DFT results

Task: estimate the vdW-DF2 result for the (10-10) surface of Ba2MgF6 (P-3m1) (9.9 Å film) (remark: doubtful: it includes the strain energy of another functional's geometry).
Answer: E_surf 0.76 J m-2

Q: What does DFT (r2SCAN) give for Co2PtCu5 (Cmmm)?
A: The lattice parameter along the a axis is 5.135 Å, the length of lattice vector b is 7.227 Å and the cell length c is 5.199 Å.

Task: estimate the DFT (r2SCAN) result for Ge incorporated on the Se sublattice in stannite-type CZTSe (1 in 16).
Answer: lattice parameter along the a axis 5.673 Å, cell length c 11.48 Å, mean dopant-site bond length (CN = 4) 2.457 Å and lattice volume change on a per-atom basis -0.101 %

Q: What does DFT (PBEsol) give for Al3MnLa (Pm-3m, #221)?
A: The density of states within about 0.4 eV of the Fermi energy is 0.376 states/eV per atom.

Task: estimate the MEAM (force field) result for Mn2CoFe3 (P-3m1).
Answer: isotropic aggregate VS 3.018 km/s and Debye temperature from elastic wave velocities 441.7 K

Task: estimate the r²SCAN+rVV10 result for a (110)-oriented Cd2OTe surface (I-42d, #122) (8.2 Å film).
Answer: calculated Eg (direct) 0.904 eV

Q: What does v2-sregTM give for a neutral Sc-on-Y antisite defect (site 1 of 2) in ScY3La2Te6 (P-1, #2) (36-atom cell)?
A: The density of states within about 0.4 eV of the Fermi energy is 0.732 states/eV per atom.

Task: estimate the MS0 result for a neutral In-on-P antisite defect (site 1 of 2) in In3PSb2 (P3m1, #156) (36-atom cell, from the pure elements) (remark: doubtful: it includes the strain energy of another functional's geometry).
Answer: energy of formation 1.46 eV

Task: estimate the hybrid DFT (HSE06) result for Pd incorporated on the Cu sublattice in 3R-copper gallium oxide (7.69% Pd).
Answer: calculated energy gap between occupied and unoccupied states 1.303 eV, total spin moment per cell 1 μB and maximum local spin moment 0.447 μB

Q: What does SevenNet-0 (machine-learned potential) give for a (10-10)-oriented Ni2CoFe surface (P-3m1, #164) (8.5 Å film)?
A: The E_surf is 1.90 J m-2.

Task: estimate the DFT (PBEsol) result for CdCaCs2I6 (P-3m1, #164).
Answer: calculated Eg (direct) 2.236 eV

Task: estimate the DFT (LDA) result for Zn incorporated on the Al sublattice (next to 4 P) in Al3InP3Sb (R3m, #160) (1 in 12) (remark: doubtful: the moment doesn't fit the electron count, so bands are partly filled on this k-mesh).
Answer: total spin moment per cell 0.538 μB and maximum local spin moment 0.105 μB